Computed values

Compound & Symmetry & System & Functional & Remark & Result \\
\hline
protonolysis reaction TaF5 + (CH3)2NNH2 → Ta(CH3N(CH3)NH)F4 + HF in the gas phase & - & - & PW6B95-D3(BJ)//ωB97X-D3(BJ) & the same calculation in ωB97M-V missed its lab check on transition metals' reaction enthalpies & enthalpy of reaction at 298 K 11.9 kJ mol⁻¹ \\
Ru(0001) slab with an ordered (2×2) overlayer of O adatoms in threefold hcp positions (¼ monolayer) & - & O atom (bonded to C) of intact adsorbed CO2, θ = 0.99 nm⁻² & PBEsol ΔSCF on r2SCAN+rVV10 geometries & - & O 1s core-level binding energy relative to E$_F$ (calibrated against one experimental peak) 533.95 eV \\
amorphous oxide with a metal composition of In:Ga:Zn = 3:1:2 & - & O atom (bonded to 2 In and 1 Ga; 2.75 Å from the defect) at interstitial H (charge +1; as a hydroxyl; nearest metals Zn at 2.4 Å, In at 2.5 Å, Ga at 2.6 Å, Ga at 2.9 Å and In at 2.9 Å) & HSE06 on r2SCAN geometries & such values missed their lab check; a learned potential made the glass; includes a lasting rearrangement of the glass & ¹⁷O C_Q 5.66 MHz \\
aqueous half-reaction [Ce(HO2)3(H2O)4]⁺ + e⁻ ⇌ [Ce(HO2)3(H2O)3] + H2O & - & ligand, in any protonation state: peroxide & r2SCAN-D4/SMD//B3LYP-D4 with no outer waters and a literature proton hydration energy & the same calculation in ωB97M-V/SMD missed its lab check; the method's mean absolute error on like measurements is 0.26 V; Ce's f orbital was held fixed, which can move it by several kJ/mol & standard potential E° vs. SHE -0.55 V \\
alpha-quartz SiO2 & P3221 & Sc on Si's site, net spin 2 μB at charge +1 and 1 μB at charge 0, in a metastable form at charge +1 & DD-r2SCAN + one-dimensional multiphonon theory with HSE06 coupling & the same atoms are lower as another defect; from an extrapolated curve; such values missed their lab check badly, and real capture can be far faster & σ$_p$(T = 300 K) for direct multiphonon capture of a hole at a defect of charge 0 4.9e-15 cm² \\
surface reaction C$_2$H$_2$(ads) → 2 CH(ads) on Rh(111) with CO preadsorbed at a coverage of 6.0 nm⁻² & - & periodic surface cell of 1.01 square nanometres & r2SCAN+rVV10//rev-vdW-DF2 & the same calculation in rev-vdW-DF2 missed its lab check on clean surfaces' barriers; any barrier to entering the layer is left out; the slab's lower magnetic state isn't used & apparent activation energy relative to the gas-phase reactant -2.41 eV \\
clean a-Al$_2$O$_3$ & - & reaction Al* + 3 Hhfac(g) → Al vacancy holding 3 H + Al(hfac)3(g) at a top Al atom (originally bonded to 3 O), in-plane supercell area: 1.11 nm2 & ωB97M-V//r2SCAN+rVV10 & r2SCAN+rVV10 missed its lab check on which materials etch; one patch of a glass that a learned potential made & overall reaction energy, normalised to the number of atoms removed -4.17 eV \\
Si(111) with an on-top H monolayer (one per top Si) plus an additional 1.7 HCl per nm² & - & recoil ejection of SiH2 from the surface, whole SiH$_2$ group kicked along the outward surface normal, 2 Si–Si bonds to the surface, group's Si atom 0.93 Å below the topmost atom, 1.15 nm² cell, 0 K & r²SCAN & this method missed its lab check on differences between elements' cohesive energies & unrelaxed removal energy of neutral SiH$_2$ (all atoms fixed) 5.00 eV \\
N on O's site in amorphous In-Ga-Zn oxide (In:Ga:Zn = 2:1:3) & - & at an O site originally bonded to Ga at 1.86 Å, Zn at 1.95 Å, Ga at 1.95 Å & DD-PBE0 & a learned potential made the glass; not checked against measurements, and a related check on crystals missed; a single hole may be bound too weakly; one site in one model & donor ionization energy (+1/0) 0.74 eV; trap depth E$_c$ − E$_t$ (0/-1) 1.35 eV; trap level E$_t$ − E$_v$ (+1/0) 2.25 eV; acceptor ionization energy (0/-1) 1.64 eV \\
0.5 ML O(3-fold hollow)/Mo(110)-(2×1) & - & F atom (bonded to B; one of 2 alike) of intact adsorbed BF3, θ = 0.89 nm⁻² & r2SCAN ΔSCF on r2SCAN+rVV10 geometries & not checked against measurements & F 1s BE shift (after adding the work function of the surface without adsorbates, reference: F attached to B in BF$_3$ vapor) -3.97 eV; initial-state term of ΔE$_B$(F 1s) relative to F attached to B in BF$_3$ gas, after adding the work function Φ of the adsorbate-free surface -1.70 eV; screening term in ΔE$_B$(F 1s) relative to B-bound F in BF$_3$(g), with the adsorbate-free work function φ added to the Fermi-referenced E$_B$ -2.27 eV \\
bare Cu(111) & - & reaction [C6H13S]* + HfCl4 → Cl* + [C6H13S]HfCl3 at a full inhibitor layer of hexanethiol (bound by HexSH → C6H13S* + ½ H2; 6.1 per nm²), less one molecule per cell,, 1.48 nm² cell, gas at 10 Pa & transition-state theory on rev-vdW-DF2//r2SCAN+rVV10 & not checked against measurements; from a constrained structure, not a true saddle; the products lie above the transition state; the top may be a constrained point on the way into the layer; with estimated vibrations & Arrhenius parameter E$_a$ for the rate constant from the adsorbed state at 250 °C 1.31 eV; log10 k$_{fwd}$ (k$_{fwd}$ in s⁻¹, adsorbed reactant) at 250 °C -0.6; log10 of the reactive sticking coefficient at 250 °C -14.0 \\
(2×2)-O_fcc/Ir(111) at θ_O = 0.25 & - & C atom (in C14H17Ru; bonded to 2 H and 2 C; one of 2 alike) of the adsorbed product of the step Ru(EtCp)2 → C14H17Ru* + H* (Ru(EtCp)2 dissociates at a C-H bond of an ethyl's CH3), θ = 0.98 nm⁻² & r2SCAN+rVV10 & the product may have lower forms & d$_{min}$(C–H) 1.10 Å; distance from C to its farthest bonded H neighbor 1.11 Å; shortest C–C bond 1.50 Å; maximum C–C bond length 1.53 Å; perpendicular height above the outermost heavy atom of the adsorbate-free substrate 1.6 Å \\
clean Cu(111) vs. SiOCH modelled as methylated a-SiO$_2$ with 2.8 Si-CH$_3$/nm² and 1.4 OH/nm² & - & initial uptake of bis(ethylcyclopentadienyl)ruthenium after the inhibitor butanethiol (100 Pa; a full layer wherever it stays), P$_{prec}$ = 10 Pa & transition-state theory on optB88-vdW//r2SCAN+rVV10 (no better than guessing on published processes) & r2SCAN+rVV10 missed its lab check on sticking probabilities; first steps on ideal surfaces, not a film's selectivity; one patch of a glass that a learned potential made; the limits are for a further step that takes 1 s or no time; the slab may have a lower form; this approach missed its lab check on selectivity; uptake on Cu(111) is rough; uptake on SiOCH may be too high & lower bound on the base-10 logarithm of the uptake rate on Cu(111) relative to SiOCH at 150 °C -19.3; upper bound of log_10(r_Cu(111)/r_SiOCH), r = uptake rate, at 150 °C -15.6 \\
(La, Al) co-doped Ruddlesden-Popper Sr$_4$Ti$_3$O$_{10}$ (1 La on Sr sites and 1 Al on Ti sites per 2 formula units) & - & lowest arrangement found, stress-free, space group C2, the ideal Ruddlesden-Popper cell's axes a ≤ b & r2SCAN+rVV10 & not checked against measurements & lattice constant a 3.862 Å; unit cell parameter b 3.864 Å; lattice parameter c 28.113 Å; cell volume per formula unit 209.77 Å³; ⟨B–X–B⟩ angle (B = octahedral cation, X = bridging anion) 173.2 ° \\
the gas-phase dissociation CoHCl⁺ (rearranged) → CoH + Cl⁺ & - & - & ωB97M-V//ωB97X-D3(BJ) & not checked against measurements & ΔE$_{diss}$(0 K) 8.44 eV \\
gallium nitride (GaN) & P6$_3$mc & interstitial Mg atom at a perfect basal ⟨a⟩ screw dislocation, Burgers vector 1/3⟨11-20⟩, line along ⟨11-20⟩, core structure: shuffle set, in the middle of a six-membered ring, one defect per 12.7 Å of line & HSE06 on r2SCAN geometries & the same calculation in r2SCAN missed its lab check in Si & binding energy to the dislocation (positive = attractive) at a Fermi level 0.16 eV above the VBM 1.33 eV; binding energy to the dislocation (positive = attractive) at a Fermi level 2.98 eV above the VBM 4.26 eV \\
isolated neutral O–Pb diatomic system & - & lowest-energy state found, separate α and β spatial orbitals & scalar-relativistic r2SCAN & - & N$_α$ − N$_β$ at R = 1.1 Å 2; N$_α$ − N$_β$ at R = 1.2 Å 0.00; N$_α$ − N$_β$ at R = 1.3 Å 0.00; N$_α$ − N$_β$ at R = 1.4 Å 0.00; N$_α$ − N$_β$ at R = 1.5 Å 0.00; N$_α$ − N$_β$ at R = 1.6 Å 0.00 \\
gas-phase reaction Si(CH3)2(N(CH3)2)2 + B(OH)(OSiH3)2 → Si(CH3)2(N(CH3)2)(OB(OSiH3)2) + HN(CH3)2 & - & second reactant: a molecular model of boron's hydroxyl; surface modeled: silica & r2SCAN-D4//ωB97X-D3(BJ) & not checked against measurements & enthalpy of reaction at 298 K -60.4 kJ mol⁻¹ \\
WSe$_2$/MoSe$_2$/WSe$_2$ trilayer with a 3R-type lower interface and a 2H-type upper interface (AbA BcB CbC) & - & stacking listed bottom to top, anions in uppercase, layers strained to a common in-plane lattice constant & r2SCAN+rVV10 & not checked against measurements & Δz between the facing atomic planes of layers 1 and 2 (bottom layer = 1) 3.261 Å; Δz between the facing atomic planes of layers 2 and 3 (bottom layer = 1) 3.258 Å \\
cubic SrTiO3 & Pm-3m & interstitial Si & DD-RSH-CAM & - & nearest-neighbor Si-O distance (charge state +4) 1.59 Å \\
the gas-phase dissociative electron attachment e⁻ + BH2F → BHF⁻ + H & - & - & B2GP-PLYP-D3(BJ)//ωB97X-D3(BJ) & not checked against measurements & thermodynamic energy threshold E$_{thr}$ at 0 K 4.21 eV \\
an O vacancy with added 2 H near the interface of SiO2 on the polar faces of 4H-SiC & - & 0.9 Å into the amorphous SiO2 from interface 1, the Si face, (0001), of 4H-SiC against SiO2 & r²SCAN & one site in one model; not checked against measurements & total energy gain from adding 2 free H atoms, charge state +1 throughout 4.63 eV; total energy gain from adding 2 free H atoms, charge state 0 throughout 4.74 eV; binding energy (positive if bound) relative to 2 free H atoms (Fermi level at mid-gap of 4H-SiC) 4.74 eV; binding energy (positive if bound) relative to 2 free H atoms (Fermi level at the CBM of 4H-SiC) 4.74 eV \\
strontium lead germanide (Sr$_2$PbGe$_2$) & Cmmm & r2SCAN-relaxed structure, a < c < b & LAK + Boltzmann transport with a constant mean free path & not checked against measurements & orbital contribution to the transverse MR ratio (3-axis avg., B·λ = 100 T·nm) 1.8 %; orbital contribution to the transverse MR ratio (3-axis avg., B·λ = 1000 T·nm) 45 %; orbital Δρ$_∥$/ρ$_0$ averaged over three axes at Bℓ = 100 T·nm 0.40 %; orbital Δρ$_∥$/ρ$_0$ averaged over three axes at Bℓ = 1000 T·nm 7.3 % \\
non-crystalline Ga-Zn oxide of metal composition Ga:Zn = 1:2 & - & O atom (bonded to 3 Ga; 2.98 Å from the defect) at interstitial H (charge -1; as H on metal; nearest metals Zn at 1.6 Å, Zn at 1.7 Å, Zn at 2.9 Å, Ga at 3.0 Å and Zn at 3.2 Å) & r²SCAN & not checked against measurements; a learned potential made the glass; usually not the lowest form at this charge; without the cell's charged background, about 0.2 eV higher per unit of positive charge; with the core hole its sign may differ & O 1s binding energy shift in the initial-state approximation, relative to the O mean in the pristine film 0.07 eV; initial-state O 1s core-level binding energy shift relative to the same atom in the defect-free structure 0.10 eV \\